Simulation summary

When thermal ALD of NiSi on Ni/Si-terminated NiSi(010) (axes b < a < c) from Ni(CH2CHCH2)Cp, then Si3H8 (doses: 10 Pa for 2 s then 100 Pa for 10 s, with 5 s purges) is calculated with a mean-field microkinetic model on r²SCAN+rVV10//rev-vdW-DF2 (worse than guessing on published processes) (remark: this model missed its lab check; growth from the precursor alone may be false; the precursor already loosens a ligand as it lands; the model has no sink for the precursor's carbon, so any that stays limits growth; saturation is unsure, as dense layers rebuild the surface; no growth of NiSi, with solid C favoured; that may be false, as this functional puts deposition too far uphill; a gap in growth may be false, as a full layer can jam in the model), the net number of Ni atoms deposited per unit area per cycle at 400 °C is 0.00 atoms/nm² and the net number of Si atoms deposited per unit area per cycle at 400 °C is 0.00 atoms/nm².

We ran a mean-field microkinetic model on rev-vdW-DF2 (worse than guessing on published processes) on thermal ALD of Ni on Ni(111) from Ni(tmeda)Cl2, then chd (doses: 10 Pa for 2 s then 100 Pa for 10 s, with 5 s purges, chd: 1,3-cyclohexadiene, tmeda: tetramethylethylenediamine) (remark: this model missed its lab check; the model has no sink for the precursor's carbon, so any that stays limits growth; self-limited growth) and found that its net number of Ni atoms deposited per unit area per cycle at 200 °C is 0.83 atoms/nm².